Simulation summary

When C10H9N3O2S in P-1 is calculated with r²SCAN+rVV10, the effective electron mass along a direction 7° from [010] is 2.1 m_0 and the electron mass in a direction 21° away from the perpendicular to the b–c plane is 10 m_0.

We ran r²SCAN+rVV10 on BaPuS₃ in #62 and found that its NN Pu–S separation is 2.65 Å and its NN Ba–S separation is 3.14 Å.